Simulation summary

CCSD(T)//ωB97X-D3(BJ) run on the gas-phase protolysis RuCl2(CO)3 + HCOOH → Ru(HCOO)Cl(CO)3 + HCl (remark: the same calculation in ωB97M-V missed its lab check on activation energies; its basis overbinds saddles with such heavy atoms, so the barrier is probably too low) finished: ΔH‡(298 K) relative to separated reactants on the singlet surface = -41.4 kJ/mol